Computed values

According to r2SCAN, AlFeMn2 [P4mm, #99] has an average volume per atom of 13.4 Å3/atom.